DFT results

compound; case; theory; remark; length of the O–H bond [Å]; O–O bond length [Å]; hydrogen-bond distance to the H of the donor O–H group [Å]; H···A contact length of the donated hydrogen bond (A = O) [Å]; vertical distance above the highest heavy atom of the adsorbate-free surface [Å]
hydroxylated α-cristobalite SiO₂(101) (single silanols, 4.9 OH/nm²); "O atom (in C4H13N2O3Si; bonded to H and O; accepting an H bond from O, donating an H bond to O) of the adsorbed product of the step O-SiH(NMe2)2* + O3 → O-SiH(NMe2)(NMeCH2-OOOH)* (earlier: SiH(NMe2)3 binds at O-H and loses NMe2 as HNMe2), adsorption density 0.61 nm⁻²"; r2SCAN+rVV10; the product may have lower forms; 0.99; 1.43; 1.90; 1.78; 1.2